rock-salt InN [Fm-3m], (001) surface, 7.1 Å film / PBEsol (remark: doubtful: it includes the strain energy of another functional's geometry) / surface energy 1.0 J/m^2
(112̄0)-oriented InAl₂BSb₄ surface [R3m, no. 160], film thickness 4.2 Å / PBE (remark: doubtful: it includes the strain energy of another functional's geometry) / surface energy 0.3 J/m^2
(010)-oriented ThWB₄ surface [Cmmm, no. 65], film thickness 9.6 Å / r2SCAN+SOC (remark: doubtful: it includes the strain energy of another functional's geometry) / surface energy 2.3 J/m^2
BSbO4 [I-4], (100) surface, 9.6 Å film / MACE-MPA-0 (machine-learned potential) / surface energy 1.1 J/m^2